First-principles data

FeGe2KO8Si [#2] by r2SCAN+U → volume 15.5 Å³ per atom
α-Al2S3 [P61] by HSEsol → volume 21.2 Å³ per atom